Computed values

DFT (r2SCAN) gives ZrFeAl (space group #63) a volume of 16 Å³ per atom.
DFT (r2SCAN) predicts that ScTa5C5 (space group #8) has a volume of 12 Å³ per atom.
DFT (r2SCAN) predicts that CsNdZnTe3 (space group #63) (remark: no self-trapped carrier was found) has a self-trapped hole (STH) binding energy of 0.00 eV.
r²SCAN+rVV10 gives the (210) facet of ruthenium tetraoxide (space group #218) a surface formation energy of 0.2 J m-2.